First-principles data

compound, theory, remark, E − E(R3) [meV/atom]
scandium aluminate perovskite, WC, doubtful: it includes the strain energy of another functional's geometry, -76.27